Computed values

1. rhombohedral barium titanium oxide, +1% biaxial strain parallel to (0001): PET-MAD-S 1.6+D3(BJ) (machine-learned potential) E_strain 2.465 meV per atom, mean in-plane stress (negative in compression) 2.983 GPa
2. tetragonal PbSiGe2 in P-4m2, [100] axis strained uniaxially by +1.2%: PET-OMat-S (machine-learned potential) E_strain 0.655 meV per atom, axial stress under uniaxial loading (tensile positive) 0.719 GPa
3. tetragonal TiRuIrAl in P4mm, [001] axis strained uniaxially by +1.5%: r²SCAN E_strain 3.236 meV per atom, axial stress under uniaxial loading (tensile positive) 5.119 GPa
4. aluminium antimonide, +0.8% biaxial strain parallel to (001): PBE (remark: doubtful: it includes the strain energy of another functional's geometry) E_strain -1.459 meV per atom
5. ScTaIn2As2 in F222, +2.25% biaxial strain in the (001) plane, other dimensions held: SevenNet-l3i5 (machine-learned potential) E_strain 13.28 meV per atom, mean in-plane stress (negative in compression) 4.593 GPa
6. hexagonal Sc6NiTe2 in P-62m, [11-20] axis strained uniaxially by -0.8%: PET-OMat-S (machine-learned potential) E_strain 0.387 meV per atom, axial stress under uniaxial loading (tensile positive) -0.697 GPa
7. monoclinic MgZnSi2O6 in Cm, [010] axis strained uniaxially by -1%: rigid-ion Morse (force field) E_strain 0.971 meV per atom, axial stress under uniaxial loading (tensile positive) -3.120 GPa
8. Bi2O2Se in I4/mmm, -4.5% uniaxial strain along [001]: PBE+D3(BJ) E_strain 13.65 meV per atom, axial stress under uniaxial loading (tensile positive) -5.202 GPa
9. rhombohedral Ti3Nb2CN4 in R3m, [0001] axis strained uniaxially by +2%: PET-OMAD-S (machine-learned potential) E_strain 3.515 meV per atom, axial stress under uniaxial loading (tensile positive) 5.763 GPa
10. Ta2VTiSi4 in Pmm2, +4.5% shear strain between [010] and [001]: PET-OMat-S (machine-learned potential) E_strain 9.970 meV per atom, shear stress τ 4.819 GPa
11. wurtzite indium monophosphide in P63mc, -3% biaxial strain parallel to (11-20): GFN1-xTB (tight binding) E_strain 17.15 meV per atom, mean in-plane stress (negative in compression) -3.397 GPa
12. monoclinic In2Al2N3As in Cm, [010] axis strained uniaxially by -2.4%: LDA E_strain 3.816 meV per atom, axial stress under uniaxial loading (tensile positive) -3.285 GPa
13. tetragonal strontium titanium oxide in I4/mcm, [001] axis strained uniaxially by +2%: PBEsol+U E_strain 3.750 meV per atom, axial stress under uniaxial loading (tensile positive) 5.028 GPa
14. trigonal ordered HgS0.5Te0.5 in P3m1, -1% biaxial strain parallel to (0001): Stillinger-Weber (force field) E_strain 1.274 meV per atom, mean in-plane stress (negative in compression) -0.698 GPa
15. monoclinic HfPt3Si4 in Pm, [100] axis strained uniaxially by +1.6%: PET-MAD-S 1.6 (machine-learned potential) E_strain 1.993 meV per atom, axial stress under uniaxial loading (tensile positive) 2.439 GPa
16. monoclinic W3MoIr2Cu2 in Pm, -3% biaxial strain parallel to (010): SevenNet-l3i5 (machine-learned potential) E_strain 41.91 meV per atom, mean in-plane stress (negative in compression) -16.48 GPa